HSE06 on r2SCAN geometries gives an O atom (bonded to 1 Ga and 2 Zn; 2.75 Å from the defect) at an O vacancy with one H 2.4 Å away (charge -1; as H on metal; the missing O was bonded to 1 Ga and 2 Zn; the metals nearest to the vacant site are Zn at 1.5 Å, Ga at 1.6 Å, Zn at 1.6 Å, Zn at 3.5 Å and Ga at 3.6 Å) in amorphous InGaZnO4 of low density (5.24 g/cm³) (remark: such values missed their lab check; a learned potential made the glass; metals trap two of the electrons, and in HSE06 such forms are almost never as stable as charge +1) a ¹⁷O quadrupolar coupling constant C_Q of 5.25 MHz.

HSE06 on r2SCAN geometries predicts that an O atom (bonded to 1 In and 3 Zn; 2.91 Å from the defect) at an O vacancy holding one H (charge +1; as H on metal; the missing O was bonded to 1 In, 1 Ga and 2 Zn; nearest metals Zn at 1.8 Å, Zn at 1.9 Å, In at 2.2 Å, Ga at 2.3 Å and Zn at 3.4 Å) in a-InGaZnO (In:Ga:Zn = 2:1:3) (remark: such values missed their lab check; a learned potential made the glass) has a ¹⁷O quadrupolar coupling constant C_Q of 3.24 MHz.